compound, symmetry, case, method, remark, result
Zn2HfO4, "C2/m, monoclinic", "antimony substitutional on zinc (Sb(Zn)), substitution level 1/10", HSE06, -, calculated largest energy gap near the Fermi level 1.942 eV; calculated E_LUMO − E_HOMO 1.653 eV; total spin magnetic moment of the cell 1 Bohr magnetons; largest atomic spin magnetic moment 0.152 Bohr magnetons
Ti2Nb3N5(001) surface, "C2/m, monoclinic", 9.7 Å thin film, r2SCAN+SOC, doubtful: it includes the strain energy of another functional's geometry, surface energy σ 1.96 J m⁻²